compound, symmetry, theory, formation energy from the elements [eV/atom]
CeHfO4, Fd-3m, r2SCAN, -3.67
GaCu3La5Si4BrF, "R-3m, No. 166", r²SCAN+rVV10, -1.19
Sr3CuO6, "P21/c, No. 14", r²SCAN+U+rVV10, -2.10
NbRh3Ga2, P4/nmm, r2SCAN, -0.70